Computed values

Calculations on Mg₂PbGeO₄ (space group Cm, #8) with r²SCAN yield a mean distance from the Pb site to its 5 nearest neighbours of 2.355 Å.